First-principles data

Cleavage along a (100) plane doped with Te at Cu sites in cubic copper in Fm-3m (Te coverage 3.92 atoms nm⁻² or 1 per 4 primitive 1×1 cells, no net cell charge, cleavage through a 1.79 Å interlayer gap) was studied in PBEsol on rescaled r2SCAN geometries (remark: the same calculation in r2SCAN missed its lab check), where its change in relaxed cleavage energy per tellurium atom (energy of segregation from the crystal to the cleaved surface, negative means embrittlement) equals -2.42 eV and its change in relaxed work of separation ΔW_sep/W_sep,0 relative to the pure crystal equals -41.9 %.